DFT results

When the (100) surface of Mo5Si3 [I4/mcm] (outer planes as cut: Mo2/Mo2Si2/Mo2/Si2 at depths of 0.0/0.7/1.5/2.4 Å, axes: 9.7 × 9.7 × 4.9 Å) is calculated with optB88-vdW//rev-vdW-DF2 (remark: not checked against measurements), the work function is 4.48 eV.

We ran optB88-vdW//rev-vdW-DF2 on a (111)-oriented surface of cobalt disilicide [Fm-3m] (outer planes as cut: Co/Si/Si/Co at depths of 0.0/0.8/2.3/3.1 Å) (remark: not checked against measurements) and found that its work function is 4.50 eV. Measurements on CoSi2 (Fm-3m) find a work function of 4.62 eV (polycrystal).

We ran RPBE on an epitaxial Ir monolayer with the in-plane lattice constant of its Cu(111) substrate (remark: the added element's arrangement is assumed) and found that its work function is 5.53 eV.

When the (10-11) surface of VSi2 [P6222] (outer planes as cut: Si/Si2/Si/VSi at depths of 0.0/0.6/1.2/1.7 Å) is calculated with r2SCAN+rVV10//rev-vdW-DF2 (remark: not checked against measurements), the work function is 5.12 eV. In the lab, VSi2 (P6222) shows a work function of 3.2 eV (298 K).